Q: What does r²SCAN give for the (102) surface of V5Si3 [I4/mcm]?
A: The E_vac − EF is 4.33 eV.

Task: estimate the r²SCAN result for a (111)-oriented C15 SrPd2 surface.
Answer: E_vac − EF 2.48 eV

Q: What does r²SCAN give for a (310)-oriented Zr4CoCu surface [No. 97]?
A: The E_vac − EF is 3.69 eV.

Task: estimate the r²SCAN result for a (11-23)-oriented Y2Pt3Cu surface [No. 166].
Answer: E_vac − EF 3.60 eV